crystal  case  method  remark  layer-averaged cation Bader charge (cation layer 7) [e]  layer-averaged cation Bader charge (cation layer 8) [e]
wurtzite Al0.67Sc0.33N(0001) film sandwiched between Ti-terminated TiN(111) electrodes under short-circuit conditions  8 cation planes thick, ordered alloy with zigzag chains of the rarer cation, rock-salt TiN strained to fit the film, abrupt single-domain model, polarized from bottom to top, with one N vacancy in the layer of cation plane 3 from the bottom, one per 55 Å², neutral cell, planes counted from the interface that the polarization points away from  r2SCAN+rVV10  not checked against measurements; the electrode is strained by up to 5.6%  2.22  1.73
short-circuited TiN(111)/Pca2_1-Hf0.5Zr0.5O2(001)/TiN(111) heterostructure with each electrode terminated by its Ti plane  8 cation planes thick, ordered alloy, rock-salt TiN strained to fit the film, abrupt single-domain model, polarization counted from cubic fluorite, with Pt in place of the metal of the electrode's first plane at its top interface, polarized away from the top interface, planes counted from the interface that the polarization points away from  r2SCAN+rVV10  not checked against measurements; an electrode reconstructed; the film became distorted at an interface  2.55  2.03